Computed values

Crystal	Symmetry	Case	Method	Result
ScAl3C3	P63/mmc	Hf substituting for Sc, 1 in 6	r²SCAN	unit-cell edge length a 3.344 angstrom; c-axis lattice parameter 16.70 angstrom; average nearest-neighbor distance at the 6-coordinate dopant site 2.391 angstrom; change in average atomic volume -0.239 %
orthorhombic Pt5Al	Cmmm	-	MEAM (force field)	lowest zone-center optical phonon frequency (negative if imaginary) 105.8 cm-1